Simulation summary

Q: What does hybrid DFT (HSE06) give for a neutral vacancy on the iridium sublattice in tetragonal GaIrY2 (P4/mmm) (32 atoms per supercell)?
A: The average DOS within approximately ±0.4 eV of the Fermi level is 0.399 states/eV per atom.